Simulation summary

Ti5Si3 (#193), Ge diffusion by exchange with a vacancy, from substitutional Ge on the Ti sublattice plus an Ti vacancy, the most stable pair having Ge on an Si site | r2SCAN | magnetic moment of Ge (in the lowest state) 0 μB | relaxation volume (in the lowest state) -8.8 Å³ | shortest Ge-Si distance (in the lowest state) 2.58 Å | shortest Ge-Ti distance (in the lowest state) 2.59 Å
V2AlC (P63/mmc), Ge migration by the vacancy mechanism, on Al's site, paired with a vacancy of Al | r2SCAN | magnetic moment of Ge (at the transition state) 0 μB | relaxation volume (at the transition state) -0.5 Å³ | shortest Ge-V distance (at the transition state) 2.66 Å | shortest Ge-Al distance (at the transition state) 2.85 Å